First-principles data

When PtLaSi$_2$ (Cmcm) is calculated with PBEsol, the atomic volume is 19.2 Å3/atom.
We ran vdW-DF3-opt2 on a neutral vacancy on the As sublattice in Rh$_5$TiAs (P4/mmm) (28-site supercell) and found that its density of states within about 0.4 eV of the Fermi energy is 0.954 states/eV per atom.